gas-phase reaction MoCp(CO)2(NO) → MoCp(CO)2 + NO by ωB97M-V//PBE0-D3(BJ) in PySCF (remark: not checked against measurements; unsure, as CCSD(T) disagrees; a ground state's spin is unsure) => 298 K enthalpy of reaction 308.0 kJ mol⁻¹
gas-phase reaction InMe2(OiPr) → InHMe2 + Me2CO by PBE0-D3(BJ) (remark: not checked against measurements) => molar enthalpy of reaction, Δ_rH_m, at 298 K 93.9 kJ mol⁻¹, ΔS(298 K, 1 bar) for the reaction 170 J/(mol K)
Al(CH$_{3}$)$_{2}$Cl + HCOOH → Al(HCOO)(CH$_{3}$)Cl + CH$_{4}$ (gas-phase protonolysis) by PBE0-D3(BJ)//ωB97X-D3(BJ) => H(products) − H(reactants) at 298 K -196.1 kJ mol⁻¹
gas-phase reaction MoCl5 + HOSiH2OSiH2OH → Mo(OSiH2OSiH2OH)Cl4 + HCl, second reactant: a molecular model of a pair of neighbouring silanols; surface modeled: silica by PW6B95-D3(BJ)//ωB97X-D3(BJ) (remark: not checked against measurements; the new group bends back onto the metal, which a surface may not allow) => H(products) − H(reactants) at 298 K -67.4 kJ mol⁻¹
gas-phase reaction Cu(iPr-amd) + H2O → Cu(OH) + HiPr-amd, iPr-amd: N,N'-diisopropylacetamidinato by PBE0-D3(BJ) (remark: not checked against measurements) => molar enthalpy of reaction, Δ_rH_m, at 298 K 47.6 kJ mol⁻¹, ΔS(298 K, 1 bar) for the reaction 22 J/(mol K)
the gas-phase ligand exchange In(CH3)3 + BH3 → InH(CH3)2 + BH2CH3 by PW6B95-D3(BJ)//ωB97X-D3(BJ) (remark: not checked against measurements) => H(products) − H(reactants) at 298 K -37.9 kJ mol⁻¹
gas-phase reaction Si(CH3)3(N(CH3)2) + cyclo[OSiH2OSiH2OSiH2] → Si(CH3)3(OSiH2OSiH2OSiH2N(CH3)2), second reactant: a molecular model of a siloxane ring of three Si; surface modeled: silica by PW6B95-D3(BJ)//ωB97X-D3(BJ) (remark: not checked against measurements) => H(products) − H(reactants) at 298 K -57.7 kJ mol⁻¹
In(CH$_{3}$)$_{3}$ + HI → In(CH$_{3}$)$_{2}$I + CH$_{4}$ (gas-phase protonolysis) by r²SCAN-D4//ωB97X-D3(BJ) => H(products) − H(reactants) at 298 K -191.2 kJ mol⁻¹
the gas-phase reaction AlBr2I → AlBr2 + I by RPBE//PBE0-D3(BJ) (remark: not checked against measurements) => 298 K enthalpy of reaction 285.4 kJ mol⁻¹
vapor-phase oxidative addition (OA) step Rh(CH$_{2}$CHCH$_{2}$)(CO) + SiH$_{4}$ → RhH(CH$_{2}$CHCH$_{2}$)(SiH$_{3}$)(CO) by r²SCAN-D4//ωB97X-D3(BJ) (remark: the same calculation in ωB97M-V missed its lab check on transition metals' reaction enthalpies; the bond is only partly broken in the product) => H(products) − H(reactants) at 298 K -146.2 kJ mol⁻¹
gas-phase reaction Sn(NEt2)4 + H2O → Sn(NEt2)3(OH) + HNEt2 by ωB97M(2)//PBE0-D3(BJ) (remark: not checked against measurements) => molar enthalpy of reaction, Δ_rH_m, at 298 K -34.4 kJ mol⁻¹
gas-phase reaction CoCl2 + SiH4 → CoHCl + SiH3Cl by ωB97M-V//PBE0-D3(BJ) (remark: not checked against measurements) => molar enthalpy of reaction, Δ_rH_m, at 298 K 72.2 kJ mol⁻¹, reaction Gibbs energy, Δ$_{r}$G, at T = 298 K and p = 1 bar 67 kJ mol⁻¹, reaction Gibbs energy, Δ$_{r}$G, at T = 500 K and p = 1 bar 62 kJ mol⁻¹, reaction Gibbs energy, Δ$_{r}$G, at T = 700 K and p = 1 bar 56 kJ mol⁻¹
gas-phase reaction Cu(thd)2 + HF → CuF(thd) + Hthd, thd: 2,2,6,6-tetramethyl-3,5-heptanedionato by r²SCAN-D4//PBE0-D3(BJ) (remark: not checked against measurements) => molar enthalpy of reaction, Δ_rH_m, at 298 K 75.0 kJ mol⁻¹
gas-phase reaction AlH2Me → AlH + CH4 by r²SCAN-D4//PBE0-D3(BJ) (remark: not checked against measurements) => molar enthalpy of reaction, Δ_rH_m, at 298 K 130.0 kJ mol⁻¹
gas-phase reaction YMe3 + NH3 → YMe2(NH2) + CH4 by CCSD(T)//PBE0-D3(BJ) (remark: not checked against measurements) => molar enthalpy of reaction, Δ_rH_m, at 298 K -127.7 kJ mol⁻¹
gas-phase reaction ZnH(OEt) → ZnH2 + MeCHO by r²SCAN-D4//PBE0-D3(BJ) (remark: not checked against measurements) => molar enthalpy of reaction, Δ_rH_m, at 298 K 110.7 kJ mol⁻¹
the gas-phase reaction Al(EtCp)(CH3)2 → Al(CH3)3 + cyclo[C(CH2)CHCHCHCH] by r²SCAN+rVV10//PBE0-D3(BJ) (remark: not checked against measurements) => 298 K enthalpy of reaction 158.5 kJ mol⁻¹
the gas-phase reaction S(NEtMe)2 → SH(NEtMe) + MeN=CHMe by PBE0-D3(BJ) (remark: not checked against measurements) => molar enthalpy of reaction, Δ_rH_m, at 298 K 48.2 kJ mol⁻¹, ΔS(298 K, 1 bar) for the reaction 182 J/(mol K)
gas-phase reaction SiF(CH3)3 → SiF(CH2)(CH3) + CH4 by CCSD(T)//PBE0-D3(BJ) (remark: not checked against measurements) => 298 K enthalpy of reaction 235.4 kJ mol⁻¹
the gas-phase reaction Si(CH3)2(N(CH3)2)2 + Si(OH)(CH3)(OSiH3)2 → Si(CH3)(OSiH3)2(OSi(CH3)2(N(CH3)2)) + HN(CH3)2, second reactant: a molecular model of a silanol beside a methyl; surface modeled: a low-k organosilicate by PW6B95-D3(BJ)//ωB97X-D3(BJ) (remark: not checked against measurements) => H(products) − H(reactants) at 298 K -88.6 kJ mol⁻¹
gas-phase reaction Al(C2H5)2Br → AlH(C2H5)Br + C2H4 by rev-vdW-DF2//PBE0-D3(BJ) (remark: the same calculation in ωB97M-V missed its lab check) => 298 K enthalpy of reaction 117.4 kJ mol⁻¹
reaction of TaF$_{5}$ with SiH$_{2}$Cl$_{2}$ to form Ta(SiHCl$_{2}$)F$_{4}$ and HF in the gas phase by ωB97M-V//ωB97X-D3(BJ) (remark: not checked against measurements) => H(products) − H(reactants) at 298 K 180.0 kJ mol⁻¹, Gibbs free energy of reaction at 100 °C and 1 bar 179.9 kJ mol⁻¹, Gibbs free energy of reaction at 200 °C and 1 bar 180.6 kJ mol⁻¹, Gibbs free energy of reaction at 300 °C and 1 bar 181.3 kJ mol⁻¹, Gibbs free energy of reaction at 400 °C and 1 bar 182.0 kJ mol⁻¹
gas-phase reaction CHCCHCCHCHO → CHCCHCCH + HCO by PBE0-D3(BJ) (remark: not checked against measurements) => 298 K enthalpy of reaction 296.6 kJ mol⁻¹, reaction entropy change, ΔS$_{r}$, at 298 K and 1 bar 172 J/(mol K)
gas-phase reaction CH2CHC(O)CHCHCCH → CH2CHCO + CHCHCCH by PBE0-D3(BJ) (remark: not checked against measurements) => 298 K enthalpy of reaction 387.4 kJ mol⁻¹, reaction entropy change, ΔS$_{r}$, at 298 K and 1 bar 196 J/(mol K)